Calculated properties

- KLu(SO4)2 (P-3m1): HSE06 computed band-gap energy 7.33 eV
- NbMoO5Cl (Pm): r²SCAN+rVV10 computed E_g (freestanding monolayer) 2.10 eV
- Sc2CF2 (P-3m1): r²SCAN computed smallest direct band-gap energy E_g,dir 1.71 eV
- LiC3I (P3): HSE06 computed smallest direct band-gap energy E_g,dir 0.06 eV
- CaCl2 (Pbca): a fit to the RPA's screening (on r²SCAN's bands) reciprocal screening length 1.31 Å⁻¹
- SrMn3O6 (R3): r²SCAN formation energy per atom -2.27 eV atom⁻¹
- RbBiMgPdO6 (P6322): HSE06 computed smallest direct band-gap energy E_g,dir 3.86 eV
- Cu4NbS4Cl (I-4): HSE06 computed smallest direct band-gap energy E_g,dir 2.59 eV
- Lu2NiSn6 (Cmmm): r²SCAN shear modulus 43 GPa, modulus of elasticity 107 GPa
- Lu2Co2AlSi3 (Cm): LDA magnetization M 0.00 Bohr magnetons per atom
- LiTl9Mn3F24 (P4/mmm): r²SCAN+U cell volume per atom 16.5 Å^3/atom
- BaCaS2 (R-3m): r²SCAN+rVV10 mass density 3.65 g/cc, signed distance to the hull of all other phases (positive above) 50 meV/atom, cohesion energy 5.07 eV atom⁻¹
- KZnCrF6 (R-3m): r²SCAN+U magnetization M 0.00 Bohr magnetons per atom
- SrCrAs (P6_3/mmc): r²SCAN computed band-gap energy 0.00 eV
- LaSi2 (Cmmm): r²SCAN magnetization M 0.00 Bohr magnetons per atom
- Cs2Mn3Cl8 (C2/m): r²SCAN+U+rVV10 shear modulus 6 GPa, modulus of elasticity 17 GPa